Simulation summary

Q: What does r2SCAN+D3(BJ) give for tetragonal BiYO2I2 in No. 99?
A: The mean electron mass is 0.27 electron masses.

Q: What does DFT-r2SCAN give for orthorhombic AuLaS2 in No. 58?
A: The mean electron mass is 0.39 electron masses.